Simulation summary

When an O atom (neighbours Ga at 1.82 Å (which has 4 O), Ga at 1.82 Å (4 O), Zn at 1.93 Å (4 O)) in a-Ga-Zn-O (cation ratio Ga:Zn = 1:2) (defect-free quenched configuration #6, spectral broadening 1 eV, measured ZnO peak used as the energy calibration standard) is calculated with r²SCAN with half a core hole (remark: such values missed their lab check; a learned potential made the glass), the O K-edge absorption threshold (taken at a cross-section of 0.25 Mb) is 533.03 eV, the intensity-weighted mean energy of the O K-edge absorption (528–548 eV) is 539.57 eV, the energy position of peak 1 of 3 in the O K-edge X-ray absorption near-edge structure is 536.3 eV, the energy of the 2nd of 3 peaks in the O K-edge XANES is 537.8 eV and the O K-edge absorption peak energy (3rd of 3 peaks) is 541.5 eV.